According to PBE, N on the O site in tetragonal rutile VO2 (site fraction 1/16) has a density of states within about 0.4 eV of the Fermi level of 0.497 states/eV per atom, a spin polarisation near the Fermi level of 82.90 %, a net spin moment of the cell of 6.996 μB and a largest spin moment on one atom of 0.988 μB. At the GFN1-xTB (tight binding) level, GeSi7 in P3m1, trigonal shows a computed widest gap near the Fermi level of 0.354 eV and a computed gap between filled and empty levels of 0.354 eV.